Computed values

Within PBEsol, MnFe$_3$Co$_2$Ni$_{10}$ [#25] (dopants close together) is found to have a shortest distance between the two Co atoms of 2.479 Å.